Computed values

strontium osmium oxide Sr3Os2O10 (C2/m), 189Os Mössbauer spectrum; r2SCAN; Os isomer shift relative to a ¹⁸⁹Ir source: -2.05 mm/s